| compound | space group | case | method | remark | result |
|---|---|---|---|---|---|
| CsCrV2O7 | P2/c | - | PBE+U | - | cell volume per atom 14.1 Å3/atom |
| β-dimagnesium diphosphate | - | - | DFT (PBEsol) | doubtful | directionally averaged hole effective mass (harmonic mean) 2.180 mₑ |
| In4NAs3 | P3m1 | - | r2SCAN+SOC | - | electronic density of states near the Fermi level (within about 0.2 eV) 0.070 states/eV per atom |
| NaLi3O4 | P-1 | P-1 order with 56% unlike pairs | SevenNet-0+D3(BJ) (machine-learned potential) | doubtful: the cells may differ in a second way, such as a distortion that only some of them made, so their differences needn't come from the stated change | cell volume per atom 10.1 Å3/atom |
| Mg3Nb2Se8 | C2/m | - | hybrid DFT (HSE06) | - | mean first-shell distance ⟨R⟩ for the Se site 2.616 Å |
| BaPrAlO4 | I4mm | - | DFT (PBEsol) | - | magnetic moment 0.29 Bohr magnetons per atom |
| Ni6IrPt | P4/mmm | - | DFT (LDA) | - | magnetic moment 0.43 Bohr magnetons per atom |
| CrTi3C2N2 | P3m1 | - | DFT (PBEsol) | - | bulk modulus K 279 GPa |